DFT results

Within MACE-MPA-0 (machine-learned potential), Sb substituting for Pb (site 2 of 2) in PbO in P63mc (1 in 16) (remark: doubtful: it includes the strain energy of another functional's geometry) is found to have a ΔE_sub of 0.1 eV. P substituting for O in rock-salt ZnO in Fm-3m (1 in 27) was studied in SevenNet-l3i5 (machine-learned potential), where its ΔE_sub equals 4.2 eV. Ba_Sr (next to 4 Ag and 3 Ga) in GaAgSr2 in P2_1/m (site fraction 1/16) was studied in PET-OMAD-S (machine-learned potential), where its ΔE_sub equals 0.1 eV. N_O in WFr2OCl5 in I4mm (site fraction 1/4) was studied in r2SCAN meta-GGA, where its ΔE_sub equals 2.9 eV. Within r2SCAN+rVV10, Co_Ni in Ni2PdPtSi2 in P4mm (site fraction 1/8) is found to have a ΔE_sub of 0.3 eV. C_N in AuPtCa2N in P4/mmm (site fraction 1/8) was studied in r2SCAN+SOC (remark: doubtful: it includes the strain energy of another functional's geometry), where its ΔE_sub equals 0.7 eV. Within r2SCAN+SOC, Pb_Ge (next to 2 Ge, 4 Hf and 3 Zr) in ZrHfGe2 in Pmc2_1 (site fraction 1/16) (remark: doubtful: it includes the strain energy of another functional's geometry) is found to have a ΔE_sub of 2.0 eV. H_O (site 3 of 3) in Cr2Ta2O11 in R-3m (site fraction 1/22) was studied in HSE06 hybrid DFT (remark: doubtful: it includes the strain energy of another functional's geometry), where its ΔE_sub equals 2.4 eV. Pb substituting for Ga (4-fold site) in Y2Pt4Ga3Si in C222 (1 in 9) was studied in WC (remark: doubtful: it includes the strain energy of another functional's geometry), where its ΔE_sub equals 2.5 eV. Sn substituting for Ga (site 5 of 5) in ScGa5Al2N8 in Cm (1 in 10) was studied in mBEEF (remark: doubtful: it includes the strain energy of another functional's geometry), where its ΔE_sub equals 3.4 eV. Within optPBE-vdW, Zn_Au (site 3 of 4) in Ga3Au4Sb3 in P3m1 (site fraction 1/12) (remark: doubtful: it includes the strain energy of another functional's geometry) is found to have a ΔE_sub of 0.5 eV. Ag_Ni in Ga2NiBa in Cmcm (site fraction 1/8) was studied in DFT (PBEsol), where its ΔE_sub equals 0.5 eV. Within r2SCAN meta-GGA, Si_O in 2H-barium nickel trioxide in P6_3/mmc (site fraction 1/18) (remark: doubtful) is found to have a ΔE_sub of 1.2 eV. N substituting for C (site 4 of 4) in GeSi3C3Sn in C2 (1 in 12) was studied in DFT (PBEsol) (remark: doubtful: this method may have relaxed the cell to another structure than the given one), where its ΔE_sub equals -0.3 eV. Within HSE06 hybrid DFT, Sb_Co in B20 cobalt monosilicide in P2_13 (site fraction 1/16) (remark: doubtful: it includes the strain energy of another functional's geometry) is found to have a ΔE_sub of 6.6 eV. Ga_Si (site 6 of 7) in Si7C3Ge4 in P1 (site fraction 1/14) was studied in HSE06 hybrid DFT, where its ΔE_sub equals -0.2 eV. Se_Pb in B1 lead sulphide (site fraction 1/16) was studied in PET-OMat-S (machine-learned potential), where its ΔE_sub equals 2.6 eV. Ni_Co in Co2IrNb in P4/mmm (site fraction 1/16) was studied in DFT (PBEsol), where its ΔE_sub equals -0.1 eV. Ni_Co in CoTiSi in P-62m (site fraction 1/9) was studied in optB88-vdW (remark: doubtful: it includes the strain energy of another functional's geometry), where its ΔE_sub equals 0.0 eV. Mg_Ti in RhTiAs in P31m (site fraction 1/9) was studied in r2SCAN+rVV10 (remark: doubtful: it includes the strain energy of another functional's geometry), where its ΔE_sub equals 1.1 eV. Within SevenNet-l3i5 (machine-learned potential), As substituting for Sb (site 1 of 2) in In6AlP5Sb2 in P1 (1 in 4) is found to have a ΔE_sub of -0.4 eV. Within HSE06 hybrid DFT, Ga_Ge in GeSi12C in R3m (site fraction 1/4) (remark: doubtful: it includes the strain energy of another functional's geometry) is found to have a ΔE_sub of 0.7 eV. Ba_Ca in CaWO4 (calcium tungsten oxide) in C2/c (site fraction 1/4) was studied in BEEF-vdW, where its ΔE_sub equals 0.3 eV. Au_Nb in Co2Nb in Fd-3m (site fraction 1/8) was studied in r2SCAN meta-GGA (remark: doubtful: the cells may be in different spin or electronic states, so their differences needn't come from the stated change), where its ΔE_sub equals -2.4 eV.